First-principles data

Formula	Symmetry	Theory	Result
TiTa2Pt	P42/mmc	r2SCAN	per-atom electron population of the occupied Ti(3d) states 2.9; titanium 3d band centre (filled states only, Fermi level at zero) -1.56 eV; per-atom electron population of the occupied Ta(5d) states 4.1; tantalum 5d band centre (filled states only, Fermi level at zero) -2.51 eV; per-atom electron population of the occupied Pt(5d) states 8.7; platinum 5d band centre (filled states only, Fermi level at zero) -4.56 eV
Tl4GeS4	Cc	r²SCAN+rVV10 shifted to the HSE06 gap	long-wavelength refractive index 2.78; optical dielectric constant 7.72; refractive index at 589 nm 3.12; long-wavelength birefringence 0.113; birefringence Δn at 589 nm 0.184; energy at which direct absorption first reaches 1 per micrometre 2.54 eV
Cu2MgCr4S8	R-3m	r2SCAN	Js 0.55 T
V2ULi2S6	C2/m	r2SCAN	electron effective mass along b 1.6 m₀; electron m* (∥ a) 13 m₀
ZnNbTa	Cmmm	r2SCAN	enthalpy of formation -0.04 eV/atom
Ag5Zn7	C2/m	r2SCAN	avg. Bader charge (Ag) -0.25 e; avg. Bader charge (Zn) 0.18 e
EuTlPS4	Pnma	HSE06	theoretical energy gap 1.61 eV
Zn5Cu2La5	C2/m	r2SCAN	real relative permittivity (n² − k²) at 633 nm -10; imaginary relative permittivity (2nk) at 633 nm 15